Calculated properties

Crystal; Symmetry; Case; Functional; Electronic DOS in a window of about ±0.2 eV centered on the Fermi energy [states/eV per atom]
WVGe4; C2/m; (100) in-plane biaxial strain of -2.4%, no out-of-plane cell relaxation; SCAN; 0.347